Calculated properties

1. IrRh$_4$ [R$\bar{3}$m, No. 166], Pd replacing Rh (next to 3 Ir and 9 Rh), 1 in 28: r²SCAN+rVV10 DOS within ~0.4 eV of E$_F$ 1.244 states/eV per atom
2. FeCo2Ga [Fm-3m]: r2SCAN meta-GGA DOS within ~0.4 eV of E$_F$ 0.465 states/eV per atom, spin polarization ratio near the Fermi energy -14.63 %, max. atomic spin moment m$_s$ 2.914 μB
3. V$_2$Mo$_2$Al$_3$ [R$\bar{3}$m, No. 166], neutral vanadium vacancy, 28-atom cell: DFT (PBEsol) DOS within ~0.4 eV of E$_F$ 0.612 states/eV per atom
4. Sn$_4$AsTe$_7$ [P$\bar{3}$m1, No. 164], Br replacing Te (site 4 of 4), 1 in 21: optB88-vdW DOS within ~0.4 eV of E$_F$ 0.403 states/eV per atom
5. Ca6Mg5Al [C2/m], Zn substituting for Mg (site 1 of 3), 1 in 10: DFT-LDA DOS within ~0.4 eV of E$_F$ 0.737 states/eV per atom
6. β-MoB$_2$, In replacing Mo, 12.5% In: HSE06 hybrid DFT DOS within ~0.4 eV of E$_F$ 0.168 states/eV per atom
7. Sr$_4$Ga$_{12}$Al$_{15}$Si [Imm2, No. 44]: r²SCAN+SOC DOS within ~0.4 eV of E$_F$ 0.247 states/eV per atom
8. Mg$_4$Au$_2$Zn [R$\bar{3}$m, No. 166], In replacing Zn, 1 in 7: r2SCAN meta-GGA DOS within ~0.4 eV of E$_F$ 0.274 states/eV per atom